Formula  Case  Method  Remark  Result
H2 adsorbed on Al/Sc-terminated Al3Sc(111) precovered with 4.3 N(CH3)2 per nm²  1.16 nm² cell  rev-vdW-DF2  this method missed its lab check on clean surfaces  surface binding energy of the adsorbate, E_b (negative if bound) -0.32 eV
Si2Cl6 adsorbed on Si-terminated IrSi(011) (axes b < a < c) precovered with 7.6 Si per nm²  1.57 nm² cell  RPBE//rev-vdW-DF2  the same calculation in rev-vdW-DF2 missed its lab check on clean surfaces  surface binding energy of the adsorbate, E_b (negative if bound) 0.50 eV; coverage-induced change in adsorption energy from the clean surface (positive if weaker) 0.09 eV